DFT results

alpha-PbO2-type stannic oxide by r2SCAN+rVV10 → E_form -1.94 eV/atom; vs expt.: SnO2 (tetragonal, P42/mnm): formation enthalpy -580.7 kJ/mol, or -2.006 eV/atom (298 K)
Pt2HfO6 (P-31m, no. 162) by r2SCAN → shear modulus 100 GPa, E 261 GPa
K2MgTiO4 (Pca21, no. 29), temperature: 300 by Boltzmann equation in PET-MAD, on a structure that the potential relaxed and DFT didn't → mean frequency-normalised phonon linewidth at 300 K from MLIP-based Boltzmann transport 9.20 %
silicon diselenide (I-42d, no. 122) by r2SCAN+rVV10 → shear modulus 18 GPa, E 45 GPa
Nb4WSi3 (I4/mcm), (101) surface by r2SCAN → surface energy σ 2.39 J m-2
Re8RuOs (Amm2), wavelength: 633, thickness: 10 by r2SCAN, from the optical spectrum → Drude plasma energy ħω_p 5.89 eV
U2Cr2C3 (C2/m, no. 12) by r2SCAN → V/N 12.1 A^3/atom
In3Sn(PF6)3Cl2 (P1) by HSE06 → calculated band gap 4.09 eV
TlAg4In3S8 (P-4m2) by r2SCAN+rVV10 → shear modulus 13 GPa, E 37 GPa
Tl3LaS3 (P21/m, no. 11) by HSE06 → calculated smallest direct gap 2.00 eV
NaRuO3 (Pnma, no. 62) by r2SCAN → bulk elastic modulus 160 GPa
Cu2MgTe2 (Fdd2, no. 43), (100) slab by r2SCAN (remark: perhaps lowered by a distortion) → surface energy σ 0.27 J m-2